First-principles data

Task: estimate the DFT-HSE06 result for Pd₆Ba₂GeAs (space group No. 166).
Answer: calculated electronic band gap 0.0 eV

Q: What does MS-PBEl give for Ru₂ZrSiGe (space group No. 107)?
A: The mean density of states in a window of roughly ±0.4 eV centred on EF is 0.400 states/eV per atom and the ΔH_mix relative to ZrRu₂Si₂ (I4/mmm) and ZrRu₂Ge₂ (I4/mmm) is -2.134 meV atom⁻¹.

Task: estimate the DFT-PBEsol result for the (100) LiNa₄I₅ surface (space group No. 71) (4.4 Å thin film).
Answer: electron affinity 2.3 eV

Task: estimate the DFT-HSE06 result for the Ta_{V} defect in pyrochlore V₂Y₂O₇ (on 1 of 8 sublattice sites).
Answer: mean density of states in a window of roughly ±0.4 eV centred on EF 0.021 states/eV per atom, spin polarization around the Fermi energy 99.98 %, net spin magnetisation per cell 8 Bohr magnetons and largest on-site spin moment 1.491 Bohr magnetons

Q: What does rVV10 give for an isolated sheet of TlOCl (space group No. 59) (2-layer-thick film)?
A: The calculated minimum vertical band gap is 0.900 eV.

Task: estimate the DFT-r2SCAN result for NbAs2 (space group C2/m).
Answer: formation enthalpy -0.6 eV/atom

Q: What does BEEF-vdW give for the Pb_{Ni} defect in CaF2-type NiSi₂ (on 1 of 16 sublattice sites)?
A: The mean density of states in a window of roughly ±0.4 eV centred on EF is 0.376 states/eV per atom.

Task: estimate the DFT-PBEsol result for AlPtSr₂ (space group No. 160).
Answer: softest optical mode frequency at q = 0 (negative if unstable) 70.02 1/cm

Q: What does DFT-PBEsol give for the (110) surface of RuIr4Co3 (space group P4/mmm) (3.7 Å film)?
A: The magnetic moment per atom is 0.5 μB/atom.

Q: What does DFT-PBEsol give for the (11-20) surface of Na2CdSTe (space group P3m1) (4.6 Å film)?
A: The ionization potential is 4.5 eV.

Task: estimate the HSEsol result for the (010) surface of Ca2RhGeSn (space group C2/m) (8.8 Å film) (remark: doubtful: it includes the strain energy of another functional's geometry).
Answer: surface energy γ 1.1 J/m2

Q: What does DFT-HSE06 give for Ta8Ag (space group C2/m)?
A: The calculated electronic band gap is 0.0 eV.

Task: estimate the DFT-r2SCAN result for a (001) film of Sc3GeS2 (about 11 Å thick ({110} on the underlying cubic axes), with Ga for the outermost Sc).
Answer: mean density of states in a window of roughly ±0.2 eV centred on EF 0.327 states/eV per atom

Task: estimate the rVV10 result for a sheet of NbTe2 (space group P-6m2) (3 layers).
Answer: E_vac − EF 5.2 eV

Q: What does DFT-HSE06 give for a (010)-oriented slab of Zr₅CaN₆ (≈15-Å-thick layer, film plane {110} in the underlying cubic frame, outermost N exchanged for C)?
A: The calculated electronic band gap is 0.0 eV.

Q: What does DFT-PBEsol give for the (110) YKFr₂Br₆ surface (space group No. 225) (16.5 Å thin film)?
A: The surface energy γ is 0.1 J/m2.